We ran r²SCAN on La2Al3Sn (space group Pmm2) and found that its Fermi-level DOS including spin-orbit effects is 0.41 per eV per atom.
We ran r²SCAN on Rh2Pt (space group Immm) and found that its Fermi-level DOS including spin-orbit effects is 1.54 per eV per atom and its E_coh with spin-orbit coupling is 5.25 eV per atom.
We ran r²SCAN on monoclinic MnPt4 (space group C2/m, No. 12) and found that its Fermi-level DOS including spin-orbit effects is 0.85 per eV per atom and its E_coh with spin-orbit coupling is 5.15 eV per atom.
We ran r²SCAN on tetragonal SrMg2Ir2 (space group I4/mmm, No. 139) and found that its Fermi-level DOS including spin-orbit effects is 0.25 per eV per atom.
We ran r²SCAN on orthorhombic Rh2Sn (space group Pnma, No. 62) and found that its Fermi-level DOS including spin-orbit effects is 0.58 per eV per atom.
When CaCoIrAs2 (space group I-4m2) is calculated with r²SCAN, the Fermi-level DOS including spin-orbit effects is 0.39 per eV per atom.
We ran r²SCAN on tetragonal TaAu (space group P4/nmm, No. 129) and found that its Fermi-level DOS including spin-orbit effects is 0.73 per eV per atom.
When orthorhombic RbLuCuTe3 (space group Cmcm, No. 63) is calculated with r²SCAN+rVV10, the Fermi-level DOS including spin-orbit effects is 0.37 per eV per atom.
When hexagonal TiWP (space group P-62m, No. 189) is calculated with r²SCAN, the Fermi-level DOS including spin-orbit effects is 0.32 per eV per atom and the E_coh with spin-orbit coupling is 6.02 eV per atom.
When monoclinic La2IrZnIn (space group P21/m, No. 11) is calculated with r²SCAN, the Fermi-level DOS including spin-orbit effects is 0.59 per eV per atom.
When monoclinic DyAcPdTe3 (space group P21/m, No. 11) is calculated with r²SCAN+rVV10, the Fermi-level DOS including spin-orbit effects is 0.03 per eV per atom.
When monoclinic IrBiSb (space group P21/c, No. 14) is calculated with r²SCAN, the Fermi-level DOS including spin-orbit effects is 0.16 per eV per atom.
When Au2ZnSb (space group R-3m) is calculated with r²SCAN, the Fermi-level DOS including spin-orbit effects is 0.41 per eV per atom.
We ran r²SCAN on CuRhTeO6 (space group P-31c) and found that its Fermi-level DOS including spin-orbit effects is 0.42 per eV per atom.
We ran r²SCAN on monoclinic ordered W0.75Mo0.25 (space group Cm, No. 8) and found that its Fermi-level DOS including spin-orbit effects is 0.39 per eV per atom.
When tetragonal MgPdPt2 (space group P4/mmm, No. 123) is calculated with r²SCAN, the Fermi-level DOS including spin-orbit effects is 0.97 per eV per atom.